Calculations on Zr₆CN₅ (R32, rhombohedral) (on the lattice of Nb6CN5) with r²SCAN yield a phonon-limited basal-plane resistivity at 300 K of 65.08 uOhm cm, a phonon resistivity ρph parallel to c at T = 300 K of 36.17 uOhm cm, an electron-phonon interaction constant lambda of 0.979 and an electron MFP at 300 K of 2.262 nm.